Computed values

The reaction HfI* + Cl* + HI(g) → HfI2* + HCl(g) at a top Hf atom (originally bonded to 4 O and 3 Cl) on Cl-terminated (-111) surface of monoclinic HfO2 with 9.2 Cl atoms per nm² (1.31 nm^2 surface supercell) was studied in RPBE//r²SCAN+rVV10 (remark: not checked against measurements; includes the strain of a crowded layer; may include a rearrangement of the surface), where its ΔE_uptake of the ligand equals 0.24 eV.

The reaction Zr* + F* + C2H6(g) → Zr(C2H5)* + HF(g) at a top Zr atom (originally bonded to 6 F) on (100)-oriented β-ZrF4 surface (1.54 nm^2 surface supercell) was studied in HSE06-D3(BJ)//r²SCAN+rVV10 (remark: not checked against measurements), where its ΔE_uptake of the ligand equals 2.01 eV.

The reaction Hf(CH3)3* + F* + Al(CH3)3(g) → Hf(CH3)4* + AlF(CH3)2(g) at a top Hf atom (originally bonded to 6 F) on (100) HfF4 (1.52 nm^2 surface supercell) was studied in r²SCAN+rVV10 (remark: not checked against measurements), where its ΔE_uptake of the ligand equals 0.88 eV.

Within HSE06-D3(BJ)//r²SCAN+rVV10, the reaction Al(NMe2)2* + F* + Ga(NMe2)3(g) → Al(NMe2)3* + GaF(NMe2)2(g) at a top Al atom (originally bonded to 3 O and 3 F) on fluorinated α-phase Al2O3(0001) with 15.3 F per square nanometre (1.37 nm^2 surface supercell) (remark: not checked against measurements; a state may be metastable; the last uptake includes an O atom's return to its site) is found to have a ΔE_uptake of the ligand of 1.26 eV.

Within rev-vdW-DF2//r²SCAN+rVV10, the reaction Ga* + PMe3(g) → Ga(PMe3)* at a top Ga atom (originally bonded to 3 F and 2 O) on (010) surface of fluorinated β-Ga2O3, 11.6 F atoms/nm² (1.37 nm^2 surface supercell) (remark: not checked against measurements; the surface is metastable, as it has a lower form) is found to have a ΔE_uptake of the ligand of -2.26 eV.

The reaction Al* + TMEDA(g) → Al(TMEDA)* (TMEDA = tetramethylethylenediamine) at a top Al atom (originally bonded to 5 F) on five-coordinate site of α-AlF3(01-12) (1.92 nm^2 surface supercell) was studied in ωB97M-V//r²SCAN+rVV10 (remark: not checked against measurements), where its ΔE_uptake of the ligand equals -2.87 eV.